[PBEsol] monoclinic SnGeSi8C10 (space group Pm), +3.6% shear deformation between [001] and [010]: conduction-band effective mass = 0.32 m₀
[LDA] rhombohedral LiCuCl2 (space group R-3m): conduction-band effective mass = 0.37 m₀
[PBE] MgSnGe2N4 (space group Cm): conduction-band effective mass = 0.54 m₀
[PBE] rhombohedral MgZn4O5 (space group R3m): conduction-band effective mass = 0.18 m₀
[r2SCAN] trigonal SnGeSi4 (space group P3m1): conduction-band effective mass = 0.28 m₀
[vdW-DF-C09] cubic BaTiO3 (space group Pm-3m), +1.5% uniaxial strain along [110]: conduction-band effective mass = 0.56 m₀; vs lab value: unstrained BaTiO3 (P4mm): electron mass 6.5 m_e
[GFN1-xTB (tight binding)] 2H-WS2 (space group P63/mmc), +3% biaxial strain in the (0001) plane, other dimensions held: conduction-band effective mass = 0.54 m₀
[LDA] chalcopyrite MgGeP2 (remark: doubtful): conduction-band effective mass = 0.14 m₀
[PBEsol] LuPO4 (space group I41/amd), on the lattice of LuVO4: conduction-band effective mass = 0.44 m₀
[revTPSS] CdMgC2S6 (space group R-3): conduction-band effective mass = 0.51 m₀
[PBEsol] monoclinic SnSiO4 (space group P2), +2.4% equibiaxial strain in (010), other strain components zero: conduction-band effective mass = 0.48 m₀
[PBEsol] WSe2, sheet, on the lattice of WS2: conduction-band effective mass = 0.49 m₀
[LDA] trigonal BaCa2Sb2 (space group P-3m1): conduction-band effective mass = 0.48 m₀
[PBE+D3(BJ)] trigonal TiPI (space group P3m1): conduction-band effective mass = 0.78 m₀
[PBEsol] Ga2InAl2N5 (space group R3m): conduction-band effective mass = 0.30 m₀
[PBE] rhombohedral SrSnO3 (space group R-3): conduction-band effective mass = 0.35 m₀